1. 51R-SiC (R3m), +2.4% uniaxial strain along [0001]: MACE-MPA-0+D3(BJ) (machine-learned potential) E<sub>strain</sub> 9.890 meV/atom, axial stress under uniaxial loading (tensile positive) 12.52 GPa
2. Pd<sub>5</sub>V (Cmmm, orthorhombic), -0.8% biaxial strain in the (100) plane: MEAM (force field) E<sub>strain</sub> 1.100 meV/atom, mean in-plane stress (negative in compression) -1.508 GPa
3. Si2CN4 (Aea2), +1% uniaxial strain along [010]: GFN1-xTB (tight binding) E<sub>strain</sub> 1.016 meV/atom, axial stress under uniaxial loading (tensile positive) 2.300 GPa
4. sulphur (S) (Pnnm, orthorhombic), +2.4% biaxial strain in the (010) plane, other dimensions held: rev-vdW-DF2 E<sub>strain</sub> 1.561 meV/atom, mean in-plane stress (negative in compression) 0.477 GPa
5. V3W5 (Im-3m), +2.4% uniaxial strain along [111]: MACE-MPA-0 (machine-learned potential) E<sub>strain</sub> 5.570 meV/atom, axial stress under uniaxial loading (tensile positive) 4.927 GPa
6. potassium aluminate (KAlO<sub>2</sub>) (Pbca, orthorhombic), -1.6% biaxial strain in the (001) plane: r²SCAN+rVV10 E<sub>strain</sub> 2.453 meV/atom, mean in-plane stress (negative in compression) -1.775 GPa
7. atokite (Pd<sub>3</sub>Sn), -1.5% biaxial strain in the (111) plane: PET-OMAD-S (machine-learned potential) E<sub>strain</sub> 6.670 meV/atom, mean in-plane stress (negative in compression) -4.681 GPa
8. AuGeInS<sub>2</sub>Se<sub>2</sub> (C2, monoclinic), -0.8% uniaxial strain along [100]: r²SCAN E<sub>strain</sub> 0.488 meV/atom, axial stress under uniaxial loading (tensile positive) -0.732 GPa